Simulation summary

Crystal	Case	Functional	Remark	Isotropic component of the ¹⁷⁷Hf hyperfine tensor [MHz]	Dipolar ¹⁷⁷Hf hyperfine coupling constant T (A∥ = a_iso + 2T) [MHz]
m-hafnia	tin-niobium pair (Sn_Hf–Nb_Hf), charge -2, spin 1/2, about C1 symmetry, nucleus: Hf with 7 O at 2.04 to 2.25 Å, 3.54 Å from the atom with the most spin	r2SCAN on HSE06 geometries	hardly checked against measurements for such a metal; the isotropic part lacks core polarization	5.74	0.25
hafnon (hafnium orthosilicate)	hafnium-site manganese (Mn_Hf), charge +1, spin 2, about Cs symmetry, nucleus: Hf with 8 O at 2.06 to 2.38 Å, 3.9 Å from the atom with the most spin	PBEsol on HSE06 geometries	hardly checked against measurements for such a metal; the ground state is unsure; the isotropic part lacks core polarization	-2.35	-0.07